Calculated properties

crystal	case	functional	remark	result
CHCHC(a) → C2H2(a) + C(a) on the platinum (111) surface	-	harmonic transition-state theory on rev-vdW-DF2	this method missed its lab check on barriers	log10 k_fwd (s⁻¹) at 200 °C -0.1; log10 k_fwd (s⁻¹) at 300 °C 2.3; log10 k_fwd (s⁻¹) at 400 °C 3.9; log10 of the backward rate constant in site⁻¹ s⁻¹ at 300 °C and unit coverages 1.0
reaction Mo(EtCp)2* + O* → Mo(cyclo[C(CH2CH2)CHCHCHCH])(EtCp)* + OH* on Mo(110)	-	harmonic transition-state theory on rev-vdW-DF2	this method missed its lab check on barriers	log10 of the forward rate constant in site⁻¹ s⁻¹ at 200 °C and unit coverages -2.8; log10 of the forward rate constant in site⁻¹ s⁻¹ at 300 °C and unit coverages -0.2; log10 of the forward rate constant in site⁻¹ s⁻¹ at 400 °C and unit coverages 1.7; log10 of the backward rate constant in site⁻¹ s⁻¹ at 300 °C and unit coverages 5.9
the reaction O2* → 2 O* on Ir(111) precovered with 1.9 acac per nm²	1.61 nm² cell, acac: acetylacetonate	harmonic transition-state theory on RPBE//rev-vdW-DF2	an adsorbed state may be short-lived; the barrier may be too high, as the path starts above the reactants' lowest state	log10 k_fwd (s⁻¹) at 200 °C 13.0; log10 k_fwd (s⁻¹) at 300 °C 13.1; log10 k_fwd (s⁻¹) at 400 °C 13.1
reaction Ir(cod)* → Ir(cyclo[CCH2CH2CHCHCH2CH2CH])* + H* on Si-terminated IrSi(011) (axes b < a < c)	cod: 1,5-cyclooctadiene	harmonic transition-state theory on RPBE//rev-vdW-DF2	-	log10 k_fwd (s⁻¹) at 200 °C -4.1; log10 k_fwd (s⁻¹) at 300 °C -1.2; log10 k_fwd (s⁻¹) at 400 °C 0.9; log10 of the backward rate constant in site⁻¹ s⁻¹ at 300 °C and unit coverages 2.9
reaction Al(C2H5)2(Cp)* → Al(C2H5)2* + (Cp)* on Al-terminated Al3Ti(110)	-	harmonic transition-state theory on optB88-vdW//rev-vdW-DF2	the same calculation in rev-vdW-DF2 missed its lab check on barriers; the barrier may be far too high, as the path may not begin at the reactant's lowest pose; DFT didn't follow the whole path	log10 k_fwd (s⁻¹) at 200 °C 8.9; log10 k_fwd (s⁻¹) at 300 °C 9.7; log10 k_fwd (s⁻¹) at 400 °C 10.3; log10 of the backward rate constant in site⁻¹ s⁻¹ at 300 °C and unit coverages 4.5; log10 of the fraction of gas-phase collisions with the surface that lead to reaction at 300 °C -0.1
TiNBr2* + H* -> TiNBr* + HBr* on N/Ti-terminated TiN (100)	-	harmonic transition-state theory on rev-vdW-DF2	this method missed its lab check on barriers; freeing the products takes more than this barrier; only an estimate, as no saddle converged; a reactant or product has no intact minimum	log10 of the forward rate constant in site⁻¹ s⁻¹ at 200 °C and unit coverages -8.7; log10 of the forward rate constant in site⁻¹ s⁻¹ at 300 °C and unit coverages -4.7; log10 of the forward rate constant in site⁻¹ s⁻¹ at 400 °C and unit coverages -1.9
the reaction N2H4* → 2 NH2* on Ru(0001) precovered with 0.6 cymene per nm²	1.59 nm² cell, cymene: p-cymene	harmonic transition-state theory on rev-vdW-DF2	this method missed its lab check on clean surfaces' barriers	log10 k_fwd (s⁻¹) at 200 °C 10.5; log10 k_fwd (s⁻¹) at 300 °C 11.0; log10 k_fwd (s⁻¹) at 400 °C 11.3; log10 of the backward rate constant in site⁻¹ s⁻¹ at 300 °C and unit coverages -5.4
the reaction CH2CH* → CH2C* + H* on Ni(111)	-	harmonic transition-state theory on RPBE//rev-vdW-DF2	-	log10 k_fwd (s⁻¹) at 200 °C 10.4; log10 k_fwd (s⁻¹) at 300 °C 10.9; log10 k_fwd (s⁻¹) at 400 °C 11.3; log10 of the backward rate constant in site⁻¹ s⁻¹ at 300 °C and unit coverages 7.6